NiAs-type MgTe, +3% shear strain between [1-100] and [11-20] by PBEsol => strain energy Es 1.592 meV atom⁻¹, tangential stress 0.659 GPa
InAl2NAs2 in Imm2, -1.5% biaxial strain in the (100) plane by SOGGA => strain energy Es 4.868 meV atom⁻¹, avg. in-plane stress (+ = tension) -2.644 GPa
HfZr2 in P6/mmm, #191, -1.5% biaxial strain in the (0001) plane, other dimensions held by SevenNet-l3i5 (machine-learned potential) => strain energy Es 9.029 meV atom⁻¹, avg. in-plane stress (+ = tension) -4.331 GPa
Ba2NF in R-3m, #166, +2.4% biaxial strain in the (0001) plane by r2SCAN => strain energy Es 7.596 meV atom⁻¹, avg. in-plane stress (+ = tension) 2.174 GPa
In7N2P4As in R3m, #160, -1.5% uniaxial strain along [11-20] by GFN1-xTB (tight binding) => strain energy Es 1.081 meV atom⁻¹, longitudinal stress in uniaxial tension (+) or compression (−) -0.889 GPa
HfSe3 in P21/m, #11, -0.5% biaxial strain in the (001) plane by r2SCAN+D3(BJ) => strain energy Es 0.506 meV atom⁻¹, avg. in-plane stress (+ = tension) -0.690 GPa
stannite Cu2ZnGeSe4 in I-42m, -3.6% uniaxial strain along [100], other dimensions held by PET-MAD-S 1.6 (machine-learned potential) => strain energy Es 7.694 meV atom⁻¹, longitudinal stress in uniaxial tension (+) or compression (−) -3.174 GPa
V2MoO8 in Cmm2, #35, +2% uniaxial strain along [001] by r2SCAN => strain energy Es 0.527 meV atom⁻¹, longitudinal stress in uniaxial tension (+) or compression (−) 0.600 GPa
PtIn2 in Fm-3m, -1.2% biaxial strain in the (111) plane by PET-OMAD-S (machine-learned potential) => strain energy Es 2.401 meV atom⁻¹, avg. in-plane stress (+ = tension) -1.465 GPa
HfAl2Mn3 in P4/mmm, #123, +3.6% shear strain between [100] and [001] by MACE-MPA-0 (machine-learned potential) => strain energy Es 5.308 meV atom⁻¹, tangential stress 3.308 GPa
ordered Ga0.5Al0.5N in Cm, #8, +2.25% uniaxial strain along [100] by r2SCAN => strain energy Es 5.200 meV atom⁻¹, longitudinal stress in uniaxial tension (+) or compression (−) 6.802 GPa
β-SeO2 in Pmc21, #26, -1.6% biaxial strain in the (001) plane by rVV10 => strain energy Es 1.741 meV atom⁻¹, avg. in-plane stress (+ = tension) -1.198 GPa
zinc-blende InP in F-43m, +3.6% shear strain between [110] and [001] by rMS-RPBEl => strain energy Es 4.642 meV atom⁻¹, tangential stress 1.553 GPa
Co2SbAsS2 in P21, #4, +2% uniaxial strain along [001] by r2SCAN+rVV10 => strain energy Es 5.504 meV atom⁻¹, longitudinal stress in uniaxial tension (+) or compression (−) 5.641 GPa
Mg2ZnO3 in Cc, #9, -2.4% biaxial strain in the (001) plane by PBEsol => strain energy Es 10.89 meV atom⁻¹, avg. in-plane stress (+ = tension) -6.269 GPa
Y2NBi in P4/nmm, #129, -1% biaxial strain in the (110) plane by PET-OMAD-S (machine-learned potential) => strain energy Es 2.763 meV atom⁻¹, avg. in-plane stress (+ = tension) -1.988 GPa
HfTi3Si2C6 in P3m1, #156, +0.75% biaxial strain in the (0001) plane by r2SCAN-L => strain energy Es 1.337 meV atom⁻¹, avg. in-plane stress (+ = tension) 2.435 GPa
Ga2AlBN4 in P-42m, #111, +0.75% shear strain between [100] and [001] by r2SCAN => strain energy Es 0.347 meV atom⁻¹, tangential stress 1.494 GPa
AlBAs2 in P-4m2, #115, -0.8% uniaxial strain along [001] by PBEsol => strain energy Es 0.557 meV atom⁻¹, longitudinal stress in uniaxial tension (+) or compression (−) -1.201 GPa
MgCdSi2P4 in I-4, #82, +2.4% biaxial strain in the (001) plane, other dimensions held by LDA => strain energy Es 13.24 meV atom⁻¹, avg. in-plane stress (+ = tension) 4.053 GPa
Cu2SnCl6 in R3, #146, +1.5% biaxial strain in the (0001) plane by r2SCAN+D3(BJ) => strain energy Es 2.041 meV atom⁻¹, avg. in-plane stress (+ = tension) 0.924 GPa
SnPbGe3Si3 in Pm, +2% biaxial strain in the (001) plane, other dimensions held by PET-OMAD-S (machine-learned potential) => strain energy Es 8.352 meV atom⁻¹, avg. in-plane stress (+ = tension) 2.596 GPa
NaLuO2 in P63/mmc, #194, +1% uniaxial strain along [1-100] by r2SCAN => strain energy Es 0.950 meV atom⁻¹, longitudinal stress in uniaxial tension (+) or compression (−) 2.294 GPa
ordered Sc0.5Al0.5N in P3m1, #156, +1% biaxial strain in the (11-20) plane by r2SCAN => strain energy Es 2.006 meV atom⁻¹, avg. in-plane stress (+ = tension) 2.697 GPa